DFT results

r2SCAN+rVV10 run on Fe₂SBr₂ [C2/m, No. 12] finished: density ρ = 4.84 g/cc, formation energy ΔE_cp relative to the most competing phases = 66 meV/atom, cohesion energy = 3.74 eV per atom